Calculated properties

At the MACE-MPA-0+D3(BJ) (machine-learned potential) level, a neutral Se vacancy (site 1 of 3) in Hf2ZrSe6 [P-3m1] (36-atom cell, from the pure elements) shows an energy of formation of 3.3 eV.
According to r²SCAN+D3(BJ)-ATM, a neutral Sn vacancy (VSn) in SrSnS₃ [#62] (pure-element reservoirs, 40-atom supercell) (remark: doubtful: it includes the strain energy of another functional's geometry) has an energy of formation of 4.0 eV.